1. La2RhCo3As4 in P-4m2: PBEsol+DMFT max. long-lived d moment (PM state) 0.579 μB, largest unscreened (instantaneous) d-shell local moment 1.508 μB